First-principles data

[rev-vdW-DF2//r²SCAN+rVV10] fluorinated monoclinic HfO2(-111) (restructured, F-bearing) after a surface uptake of 1.5 HF nm⁻², 1.31 nm^2 surface supercell (remark: a rebuilt layer, which a real surface needn't reach): vacuum-level shift ΔE_vac from the unmodified surface, with the slab-interior potential as reference = -0.26 eV
[r²SCAN+rVV10] hydroxylated α-cristobalite SiO2(101) (single silanols, 4.9 OH/nm²), reaction O-La(iPrCp)2* + H2O + H2O → O-La(iPrCp)(OH)* + iPrCpH + H2O (co-reactant's ligand exchange; following O-H* + La(iPrCp)3 → O-La(iPrCp)2* + iPrCpH; the grafted La is bonded to two O and two OH of the surface), slab area 1.63 nm² per cell: E_HOMO − E_vac of the slab after the reaction step with any gaseous product removed = -5.42 eV, slab ε_LUMO referenced to the vacuum level (after the step, any evolved gas removed) = -1.44 eV, Δμ_z per cell (z outward, surface after the step minus surface before, any gaseous product removed) = 0.10 e Å